Simulation summary

| Crystal | Functional | Result |
|---|---|---|
| niobium-doped WSe₂ with a dopant concentration of 10^20.6 cm⁻³, grown at 1100 °C with anion share 0.6 and a hydrogen partial pressure of 10^0 bar | VASP (PBEsol with hybrid band edges) | base-10 logarithm of the hole concentration per cm³ 20.57; E_A − E_V 0.139 eV; log10 of the solubility limit in cm⁻³ 20.93; supersaturation expressed as a chemical potential difference -0.187 eV |
| ZnTe–10% CdTe solid solution with 10^17.75 cm⁻³ P doping, grown at 1000 °C (anion share 0.2) | VASP (PBEsol) | base-10 logarithm of the hole concentration per cm³ 18.41; decimal logarithm of the compensation charge density in cm⁻³ 14.58; log10 of the solubility limit in cm⁻³ 20.30; supersaturation expressed as a chemical potential difference -1.08 eV |
| crystal of CuI grown at anion share 0.86 and a temperature of 200 °C, with lithium doping of 10^15.1 per cm³ | VASP (PBEsol with hybrid band edges) | base-10 logarithm of the hole concentration per cm³ 18.80; E_A − E_V 0.150 eV; decimal logarithm of the compensation charge density in cm⁻³ 16.28; log10 of the solubility limit in cm⁻³ 21.17; supersaturation expressed as a chemical potential difference -0.570 eV |
| crystal of CuI grown at anion share 0.6 and a temperature of 350 °C, with sulfur doping of 10^15 per cm³ | VASP (PBEsol with hybrid band edges) | base-10 logarithm of the hole concentration per cm³ 18.92; decimal logarithm of the compensation charge density in cm⁻³ 18.26; log10 of the solubility limit in cm⁻³ 17.90; supersaturation expressed as a chemical potential difference -0.184 eV |
| ZnTe:Li,S ([Li] = 10^17.35 cm⁻³, [S] = 10^20.7 cm⁻³) grown at 1000 °C with anion share 1 | VASP (PBEsol) | base-10 logarithm of the hole concentration per cm³ 19.50; decimal logarithm of the compensation charge density in cm⁻³ 15.14; supersaturation expressed as a chemical potential difference -0.0164 eV |
| crystal of WS₂ grown at anion share 1 and a temperature of 900 °C, with niobium doping of 10^19.87 per cm³ | HSE06 defect energies with mass action | base-10 logarithm of the hole concentration per cm³ 18.83; log10 of the solubility limit in cm⁻³ 20.35; supersaturation expressed as a chemical potential difference -0.394 eV |
| hexagonal 4H-SiC with Al at a doping level of 10^18.82 cm⁻³ (growth conditions: 1600 °C, anion share 1) | HSE06 defect energies in mass action | base-10 logarithm of the hole concentration per cm³ 17.67; decimal logarithm of the compensation charge density in cm⁻³ 13.91; supersaturation expressed as a chemical potential difference -0.452 eV |
| GaAs–50% GaSb solid solution with 10^18.43 cm⁻³ Cd doping, grown at 500 °C (anion share 0.8) | VASP (PBEsol) | base-10 logarithm of the hole concentration per cm³ 18.60; log10 of the solubility limit in cm⁻³ 19.93; supersaturation expressed as a chemical potential difference -0.407 eV |
| crystal of GaAs grown at anion share 0.5 and a temperature of 900 °C, with zinc doping of 10^18.65 per cm³ | HSE (33% exact exchange) defect energies with PBEsol corrections in mass action | base-10 logarithm of the hole concentration per cm³ 18.65 |
| synthetic diamond (C) grown at 1700 °C and containing boron impurities at 10^19.7 per cm³ | HSE (25% exact exchange, 33% in cubic BN) defect energies in mass action | base-10 logarithm of the hole concentration per cm³ 18.20; log10 of the solubility limit in cm⁻³ 19.82; supersaturation expressed as a chemical potential difference -0.0899 eV |
| SnSe, doped with 10^19.08 cm⁻³ Na, grown at 570 °C with anion share 0.8 | Our DFT code (r2SCAN) | base-10 logarithm of the hole concentration per cm³ 20.04; log10 of the solubility limit in cm⁻³ 20.46; supersaturation expressed as a chemical potential difference -0.353 eV |
| CuGaSe₂:Na (N_Na = 10^16 cm⁻³, T_growth = 600 °C, anion share = 1, Cu share = 1) | VASP (PBEsol with hybrid band edges) | base-10 logarithm of the hole concentration per cm³ 17.69; decimal logarithm of the compensation charge density in cm⁻³ 19.79; supersaturation expressed as a chemical potential difference -0.510 eV |
| crystal of GaSe grown at anion share 1 and a temperature of 700 °C, with cadmium doping of 10^18.1 per cm³ | HSE06 defect energies in mass action | base-10 logarithm of the hole concentration per cm³ 16.15; log10 of the solubility limit in cm⁻³ 16.49; supersaturation expressed as a chemical potential difference 0.554 eV |
| CuInSe2, doped with 10^18 cm⁻³ Mg, grown at 450 °C with anion share 1 and copper share 0.75 | VASP (PBEsol) | base-10 logarithm of the hole concentration per cm³ 20.81; decimal logarithm of the compensation charge density in cm⁻³ 19.29; supersaturation expressed as a chemical potential difference -0.419 eV |
| hexagonal 4H-SiC grown at T = 2100 °C (anion share 1) and doped to 10^20.1 cm⁻³ with aluminum and to 10^19.8 cm⁻³ with germanium | VASP (PBEsol with hybrid band edges) | base-10 logarithm of the hole concentration per cm³ 17.81; decimal logarithm of the compensation charge density in cm⁻³ 17.7; supersaturation expressed as a chemical potential difference -0.106 eV |
| gallium-doped germanium with a dopant concentration of 10^20.3 cm⁻³, grown at 900 °C under a hydrogen partial pressure of 10^−2 bar and subsequently annealed at 675 °C | HSE (25% exact exchange in Si, 33% in Ge) defect energies with mass action | base-10 logarithm of the hole concentration per cm³ 20.30; log10 of the solubility limit in cm⁻³ 20.72 |
| GaP with 25% AlP, doped with 10^18.2 cm⁻³ C, grown at 1000 °C with anion share 0 and 10^−1.5 bar of hydrogen, annealed at 375 °C | VASP (PBEsol) | base-10 logarithm of the hole concentration per cm³ 18.08; E_A − E_V 0.0497 eV; supersaturation expressed as a chemical potential difference 0.327 eV |
| GaSb, doped with 10^18 cm⁻³ Zn, grown at 400 °C with anion share 0.5 | VASP (PBEsol with hybrid band edges) | base-10 logarithm of the hole concentration per cm³ 18.01; decimal logarithm of the compensation charge density in cm⁻³ 12.5; log10 of the solubility limit in cm⁻³ 19.96; supersaturation expressed as a chemical potential difference -0.591 eV |
| crystal of GaAs grown at anion share 1 and a temperature of 875 °C, with beryllium doping of 10^18.95 per cm³ | VASP (PBEsol) | base-10 logarithm of the hole concentration per cm³ 18.94; decimal logarithm of the compensation charge density in cm⁻³ 17.02; supersaturation expressed as a chemical potential difference -0.811 eV |
| CdTe–ZnTe alloy (50% ZnTe) doped with P to 10^16.8 cm⁻³, grown at 750 °C, anion share 0.15 and a hydrogen partial pressure of 10^0 bar, with a post-growth anneal at 400 °C | VASP (PBEsol with hybrid band edges) | base-10 logarithm of the hole concentration per cm³ 16.77; decimal logarithm of the compensation charge density in cm⁻³ 14.93; supersaturation expressed as a chemical potential difference -0.679 eV |
| crystal of GaSb grown at anion share 0.45 and a temperature of 550 °C, with cadmium doping of 10^18.82 per cm³ | HSE (33% exact exchange) defect energies in mass action | base-10 logarithm of the hole concentration per cm³ 18.82; supersaturation expressed as a chemical potential difference -0.334 eV |
| crystal of GaP grown at anion share 0.5 and a temperature of 800 °C, with magnesium doping of 10^18.5 per cm³ | Our DFT code (r2SCAN) | base-10 logarithm of the hole concentration per cm³ 18.41; E_A − E_V 0.0392 eV; decimal logarithm of the compensation charge density in cm⁻³ 12.62; supersaturation expressed as a chemical potential difference -0.0335 eV |
| crystal of ZnTe grown at anion share 0.3 and a temperature of 700 °C, with phosphorus doping of 10^17.9 per cm³ | HSE (33% exact exchange) defect energies in mass action | base-10 logarithm of the hole concentration per cm³ 17.78; decimal logarithm of the compensation charge density in cm⁻³ 13.61 |
| Ga-doped Si (10^19.85 cm⁻³) grown at 1200 °C | VASP (PBEsol with hybrid band edges) | base-10 logarithm of the hole concentration per cm³ 19.85; E_A − E_V 0.0431 eV; supersaturation expressed as a chemical potential difference -0.110 eV |